## two-Hf-backed O dangling-bond trap near the amorphous HfO2/single-layer WS2 interface, 1.2 Å into the amorphous HfO2 from interface 1
HSE06+D3(BJ) results
remark: one site in one model; a metastable level; the glass itself may hold the carrier; this method missed its lab check
CTL (+1/0) referenced to the VBM of single-layer WS2: 0.07 eV
transition level below conduction band of monolayer WS2 (+1/0): 1.99 eV
(+1/0) charge transition level above the VBM of amorphous HfO2: 1.34 eV
E_CBM(a-HfO2) − ε(+1/0): 4.21 eV